Simulation summary

formula  space group  functional  calculated Eg [eV]
Al9Sb7Te3  Cm  HSE06  0.53
LiBiGeS4  P4/nnc  r2SCAN+rVV10  1.63